Within r2SCAN, Hf2TaN2 in R3m is found to have a volumetric mass density of 14.23 g/cm³, an energy relative to the most stable decomposition products of 76 meV per atom, an E_coh of 7.51 eV atom⁻¹ and a DOS at EF of 0.34 per eV per atom. Within PBE, trigonal Nb3Ta2C3Te4 in P3m1, #156 is found to have an atomic volume of 20.1 Å³ per atom.